First-principles data

formula & system & functional & remark & initial-state ΔBE(O 1s) vs. the O mean in the defect-free film [eV] & initial-state O 1s core-level binding energy shift relative to the same atom in the defect-free structure [eV] \\
\hline
amorphous In-Ga oxide (In:Ga = 3:1) & O atom (bonded to 2 In and 1 Ga; 3.75 Å from the defect) at interstitial H (charge -1; as H on metal; nearest metals In at 2.0 Å, In at 2.1 Å, In at 2.1 Å, In at 2.4 Å and In at 4.0 Å) & r2SCAN meta-GGA & not checked against measurements; a learned potential made the glass; usually not the lowest form at this charge; without the cell's charged background, about 0.2 eV higher per unit of positive charge; with the core hole its sign may differ & -0.26 & -0.10 \\
amorphous InGaZnO_x (In/Ga/Zn molar ratio 1/3/2) & O atom (neighbours Ga at 1.82 Å (which has 4 O), Zn at 2.07 Å (4 O), Zn at 2.15 Å (5 O), In at 2.22 Å (5 O); 3.13 Å from the defect) at an O vacancy holding one H (charge -1; as H on metal; the missing O was bonded to 2 Ga and 2 Zn; nearest metals Ga at 1.8 Å, Zn at 2.2 Å, Ga at 2.4 Å, Zn at 3.3 Å and Ga at 3.6 Å) & r2SCAN meta-GGA & not checked against measurements; a learned potential made the glass; metals trap two of the electrons, and in HSE06 such forms are almost never as stable as charge +1; without the cell's charged background, about 0.2 eV higher per unit of positive charge; with the core hole its sign may differ & -0.65 & -1.22 \\
amorphous In-Ga oxide (In:Ga = 2:1) & O atom (bonded to 3 In and 1 Ga; 2.37 Å from the defect) at interstitial H (charge -1; as a hydroxyl; nearest metals In at 2.1 Å, In at 2.4 Å, In at 2.4 Å, In at 2.7 Å and In at 2.8 Å) & r2SCAN meta-GGA & not checked against measurements; a learned potential made the glass; the structure isn't a minimum in HSE06; it may ionize in a larger cell; metals trap two of the electrons, and in HSE06 such forms are almost never as stable as charge +1; without the cell's charged background, about 0.2 eV higher per unit of positive charge; with the core hole its sign may differ & -0.07 & 0.12 \\
amorphous InGaZnO_x (In/Ga/Zn molar ratio 2/3/1) & O atom (bonded to 1 In and 2 Ga; to 2 In and 1 Ga without the defect; 3.81 Å from the defect) at an O vacancy (charge +2; the missing O was bonded to 1 In, 2 Ga and 1 Zn; nearest metals Zn at 2.2 Å, Ga at 2.3 Å, Ga at 2.3 Å, In at 2.5 Å and Ga at 3.3 Å) & r2SCAN meta-GGA & not checked against measurements; a learned potential made the glass; includes a lasting rearrangement of the glass; without the cell's charged background, about 0.2 eV higher per unit of positive charge; with the core hole its sign may differ & -0.17 & 0.33 \\
amorphous In-Zn mixed oxide with a molar In-to-Zn ratio of 2:1 & O atom (bonded to 1 In and 3 Zn; 2.95 Å from the defect) at interstitial H (charge +1; as a hydroxyl; nearest metals Zn at 2.4 Å, In at 2.6 Å, In at 2.7 Å, In at 2.7 Å and Zn at 3.0 Å) & r2SCAN meta-GGA & not checked against measurements; a learned potential made the glass; includes a lasting rearrangement of the glass; without the cell's charged background, about 0.2 eV higher per unit of positive charge; with the core hole its sign may differ & 0.03 & 0.02 \\
amorphous In-Zn mixed oxide with a molar In-to-Zn ratio of 1:5 & O atom (bonded to 2 In and 2 Zn; to 1 In and 3 Zn without the defect; 2.86 Å from the defect) at an O vacancy (charge 0; the missing O was bonded to 1 In and 3 Zn; nearest metals Zn at 1.3 Å, Zn at 1.5 Å, Zn at 2.1 Å, In at 2.6 Å and In at 3.4 Å) & r2SCAN meta-GGA & not checked against measurements; a learned potential made the glass; includes a lasting rearrangement of the glass; with the core hole its sign may differ & -0.12 & 0.03 \\
amorphous In-Ga mixed oxide with a molar In-to-Ga ratio of 1:2 & O atom (bonded to 1 In and 2 Ga; 2.56 Å from the defect) at interstitial H (charge -1; as a hydroxyl; nearest metals Ga at 2.4 Å, Ga at 2.4 Å, Ga at 2.5 Å, In at 2.6 Å and Ga at 3.1 Å) & r2SCAN meta-GGA & not checked against measurements; a learned potential made the glass; metals trap two of the electrons, and in HSE06 such forms are almost never as stable as charge +1; includes a lasting rearrangement of the glass; without the cell's charged background, about 0.2 eV higher per unit of positive charge; with the core hole its sign may differ & -0.03 & -0.60 \\
amorphous InGaZnO_x (In/Ga/Zn molar ratio 5/1/6) & O atom (bonded to 1 In and 2 Zn; 2.85 Å from the defect) at an O vacancy holding one H (charge +1; as H on metal; the missing O was bonded to 3 In and 1 Ga; nearest metals Ga at 1.7 Å, In at 2.4 Å, In at 2.4 Å, In at 2.8 Å and Zn at 3.5 Å) & r2SCAN meta-GGA & not checked against measurements; a learned potential made the glass; without the cell's charged background, about 0.2 eV higher per unit of positive charge; with the core hole its sign may differ & -0.46 & 0.07 \\
amorphous In-Ga mixed oxide with a molar In-to-Ga ratio of 1:5 & O atom (bonded to 1 In and 2 Ga; 3.34 Å from the defect) at interstitial H (charge +1; as a hydroxyl; nearest metals Ga at 2.4 Å, Ga at 2.6 Å, Ga at 2.9 Å, Ga at 2.9 Å and In at 3.1 Å) & r2SCAN meta-GGA & not checked against measurements; a learned potential made the glass; includes a lasting rearrangement of the glass; without the cell's charged background, about 0.2 eV higher per unit of positive charge; with the core hole its sign may differ & -0.02 & -0.21 \\
amorphous Ga-Zn mixed oxide with a molar Ga-to-Zn ratio of 5:1 & O atom (bonded to 3 Ga; 3.74 Å from the defect) at interstitial H (charge +1; as a hydroxyl; nearest metals Ga at 2.4 Å, Ga at 2.4 Å, Ga at 2.5 Å, Ga at 2.9 Å and Zn at 3.1 Å) & r2SCAN meta-GGA & not checked against measurements; a learned potential made the glass; without the cell's charged background, about 0.2 eV higher per unit of positive charge; with the core hole its sign may differ & 0.55 & 0.09 \\
amorphous Ga-Zn mixed oxide with a molar Ga-to-Zn ratio of 1:5 & O atom (bonded to 4 Zn; 3.84 Å from the defect) at interstitial H (charge +1; as a hydroxyl; nearest metals Zn at 2.4 Å, Zn at 2.4 Å, Zn at 2.5 Å, Zn at 2.5 Å and Zn at 2.7 Å) & r2SCAN meta-GGA & not checked against measurements; a learned potential made the glass; without the cell's charged background, about 0.2 eV higher per unit of positive charge; with the core hole its sign may differ & -0.13 & 0.03 \\
amorphous InGaZnO_x (In/Ga/Zn molar ratio 1/4/1) & O atom (bonded to 1 In and 3 Ga; 3.03 Å from the defect) at an O vacancy holding one H (charge +1; as H on metal; the missing O was bonded to 1 In and 2 Ga; nearest metals Ga at 2.1 Å, In at 2.5 Å, Ga at 2.6 Å, Ga at 3.2 Å and Ga at 3.4 Å) & r2SCAN meta-GGA & not checked against measurements; a learned potential made the glass; without the cell's charged background, about 0.2 eV higher per unit of positive charge; with the core hole its sign may differ & 0.60 & 0.10 \\
am-In2O3 & O atom (bonded to 3 In; 3.27 Å from the defect) (the higher in shift of 2 such) at interstitial H (charge -1; as a hydroxyl; nearest metals In at 2.7 Å, In at 2.8 Å, In at 2.9 Å, In at 3.2 Å and In at 3.7 Å) & r2SCAN meta-GGA & not checked against measurements; a learned potential made the glass; metals trap two of the electrons, and in HSE06 such forms are almost never as stable as charge +1; without the cell's charged background, about 0.2 eV higher per unit of positive charge; with the core hole its sign may differ & -0.15 & -0.31 \\
low-density amorphous structure of InGaZnO4 at 4.75 grams per cubic centimetre & O atom (bonded to 1 In and 3 Zn; to 1 In and 2 Zn without the defect; 3.37 Å from the defect) at two interstitial H from a split H2 (charge 0; as one H on metal and a hydroxyl; the metals nearest to either H are Zn at 1.9 Å, In at 1.9 Å, Ga at 2.4 Å, In at 2.5 Å and Zn at 3.2 Å) & r2SCAN meta-GGA & not checked against measurements; a learned potential made the glass; with the core hole its sign may differ & -0.01 & 0.07 \\
amorphous Ga-Zn mixed oxide with a molar Ga-to-Zn ratio of 1:2 & O atom (bonded to 1 Ga and 3 Zn; 3.34 Å from the defect) at interstitial H (charge -1; as a hydroxyl; nearest metals Zn at 2.2 Å, Zn at 2.4 Å, Zn at 2.4 Å, Zn at 2.5 Å and Zn at 2.6 Å) & r2SCAN meta-GGA & not checked against measurements; a learned potential made the glass; metals trap two of the electrons, and in HSE06 such forms are almost never as stable as charge +1; includes a lasting rearrangement of the glass; without the cell's charged background, about 0.2 eV higher per unit of positive charge; with the core hole its sign may differ & 0.23 & -0.21 \\
amorphous Ga2O3 & O atom (bonded to 3 Ga; 1.85 Å from the defect) at an O vacancy (charge +2; the missing O was bonded to 3 Ga; nearest metals Ga at 1.6 Å, Ga at 2.5 Å, Ga at 2.7 Å, Ga at 3.2 Å and Ga at 3.3 Å) & r2SCAN meta-GGA & not checked against measurements; a learned potential made the glass; without the cell's charged background, about 0.2 eV higher per unit of positive charge; with the core hole its sign may differ & 0.80 & 0.67 \\
amorphous InGaZnO_x (In/Ga/Zn molar ratio 2/1/2) & O atom (bonded to 3 In and 1 Zn; 3.00 Å from the defect) at an O vacancy (charge +2; the missing O was bonded to 1 In, 1 Ga and 2 Zn; nearest metals Ga at 2.1 Å, Zn at 2.4 Å, In at 2.6 Å, Zn at 2.8 Å and In at 3.1 Å) & r2SCAN meta-GGA & not checked against measurements; a learned potential made the glass; includes a lasting rearrangement of the glass; without the cell's charged background, about 0.2 eV higher per unit of positive charge; with the core hole its sign may differ & -0.04 & 0.22 \\
amorphous In-Zn mixed oxide with a molar In-to-Zn ratio of 1:3 & O atom (bonded to 4 Zn; 3.05 Å from the defect) at interstitial H (charge +1; as a hydroxyl; nearest metals Zn at 2.3 Å, Zn at 2.5 Å, In at 2.6 Å, In at 2.9 Å and Zn at 2.9 Å) & r2SCAN meta-GGA & not checked against measurements; a learned potential made the glass; includes a lasting rearrangement of the glass; without the cell's charged background, about 0.2 eV higher per unit of positive charge; with the core hole its sign may differ & -0.05 & 0.06 \\
amorphous InGaZnO_x (In/Ga/Zn molar ratio 2/1/3) & O atom (bonded to 2 Ga and 1 Zn; 3.60 Å from the defect) at interstitial H (charge -1; as a hydroxyl; nearest metals Zn at 2.5 Å, Zn at 2.5 Å, In at 2.7 Å, Ga at 2.7 Å and Zn at 3.2 Å) & r2SCAN meta-GGA & not checked against measurements; a learned potential made the glass; it may ionize in a larger cell; metals trap two of the electrons, and in HSE06 such forms are almost never as stable as charge +1; without the cell's charged background, about 0.2 eV higher per unit of positive charge; with the core hole its sign may differ & 0.52 & 0.07 \\
amorphous InGaZnO_x (In/Ga/Zn molar ratio 5/1/3) & O atom (bonded to 2 In, 1 Ga and 1 Zn; 2.59 Å from the defect) at an O vacancy holding two H (charge 0; as two H on metals; the missing O was bonded to 2 In, 1 Ga and 1 Zn; nearest metals Zn at 2.1 Å, Ga at 2.1 Å, In at 2.2 Å, In at 2.3 Å and In at 3.4 Å) & r2SCAN meta-GGA & not checked against measurements; a learned potential made the glass; with the core hole its sign may differ & -0.15 & -0.20 \\
amorphous InGaZnO_x (In/Ga/Zn molar ratio 10/1/1) & O atom (bonded to 2 In, 1 Ga and 1 Zn; 3.61 Å from the defect) at interstitial H (charge -1; as H on metal; nearest metals Ga at 1.6 Å, In at 2.9 Å, In at 3.1 Å, Zn at 3.2 Å and In at 3.3 Å) & r2SCAN meta-GGA & not checked against measurements; a learned potential made the glass; the structure isn't a minimum in HSE06; usually not the lowest form at this charge; without the cell's charged background, about 0.2 eV higher per unit of positive charge; with the core hole its sign may differ & 0.08 & -0.51 \\
amorphous InGaZnO_x (In/Ga/Zn molar ratio 3/1/1) & O atom (bonded to 3 In and 1 Ga; 3.26 Å from the defect) at an O vacancy with one H 2.2 Å away (charge -1; as H on metal; the missing O was bonded to 2 In and 1 Zn; the metals nearest to the vacant site are In at 1.6 Å, Zn at 1.7 Å, In at 2.4 Å, Ga at 3.3 Å and In at 3.5 Å) & r2SCAN meta-GGA & not checked against measurements; a learned potential made the glass; it may ionize in a larger cell; metals trap two of the electrons, and in HSE06 such forms are almost never as stable as charge +1; without the cell's charged background, about 0.2 eV higher per unit of positive charge; with the core hole its sign may differ & 0.21 & -0.05 \\
amorphous InGaZnO_x (In/Ga/Zn molar ratio 1/1/4) & O atom (bonded to 2 In and 2 Zn; 3.14 Å from the defect) at interstitial H (charge -1; as H on metal; nearest metals Zn at 1.6 Å, Zn at 1.7 Å, In at 2.9 Å, In at 2.9 Å and Zn at 3.0 Å) & r2SCAN meta-GGA & not checked against measurements; a learned potential made the glass; usually not the lowest form at this charge; without the cell's charged background, about 0.2 eV higher per unit of positive charge; with the core hole its sign may differ & -0.21 & 0.01 \\
amorphous Ga-Zn oxide (Ga:Zn = 1:1) & O atom (bonded to 2 Ga and 2 Zn; 3.38 Å from the defect) at an O vacancy holding two H (charge +2; as one H on metal and a hydroxyl; the missing O was bonded to 2 Ga and 1 Zn; nearest metals Ga at 1.5 Å, Zn at 2.4 Å, Ga at 2.5 Å, Zn at 3.1 Å and Zn at 3.3 Å) & r2SCAN meta-GGA & not checked against measurements; a learned potential made the glass; without the cell's charged background, about 0.2 eV higher per unit of positive charge; with the core hole its sign may differ & 0.27 & 0.21 \\